Calculated properties

PBEsol ΔSCF on r2SCAN+rVV10 geometries run on pristine ruthenium (0001) substrate, surface Ru atom (bonded to 9 Ru, and to N of the adsorbate; 0.1 Å above the adsorbate-free surface's top heavy atom; one of 2 alike) beside intact adsorbed NH2, adsorbate coverage of 0.99 per nm² finished: core-level Ru 3d5/2 binding energy (from the Fermi level, calibrated to one measured line) = 279.85 eV, core-level Ru 3d5/2 binding-energy shift (relative to the substrate's own line) = -0.15 eV